Computed values

Q: What does r2SCAN on HSE06 geometries give for Ni on Al's site in wurtzite AlN [P63mc] (charge +1, spin 1, about C3v symmetry, nucleus: N with 4 Al at 1.89 to 1.90 Å, 4.76 Å from the atom with the most spin, mean of 3 alike) (remark: may be spin-contaminated; in a test radical the isotropic part was over 25% off the all-electron value)?
A: The ¹⁴N isotropic hyperfine coupling constant is -0.25 MHz and the ¹⁴N anisotropic hyperfine constant b (A∥ = a + 2b) is -0.38 MHz.

Q: What does DD-PBE0 on HSE06 geometries give for the Zn_Ga–Zn_Ga complex in alpha-gallium mononitride (charge -1, spin 1/2, about Cs symmetry, nucleus: N with 3 Ga at 1.92 to 1.93 Å and 1 Zn at 2.02 Å, 3.21 Å from the atom with the most spin, mean of 2 alike)?
A: The ¹⁴N isotropic hyperfine coupling constant is 8.32 MHz, the ¹⁴N anisotropic hyperfine constant b (A∥ = a + 2b) is 5.46 MHz and the local spin population from Voronoi analysis is 0.105 electrons.

Task: estimate the HSE result for Ni on B's site in BN [F-43m] (charge 0, spin 3/2, about Td symmetry, nucleus: N with 4 B at 1.55 to 1.57 Å, 3.97 Å from the atom with the most spin, mean of 12 alike).
Answer: ¹⁴N isotropic hyperfine coupling constant 1.34 MHz, ¹⁴N anisotropic hyperfine constant b (A∥ = a + 2b) 0.36 MHz, ¹⁴N nuclear quadrupole coupling constant -0.27 MHz, quadrupolar asymmetry parameter η_Q 0.16, local spin population from Voronoi analysis 0.014 electrons and s-projected spin magnetization within the atom's PAW sphere 0.001 electrons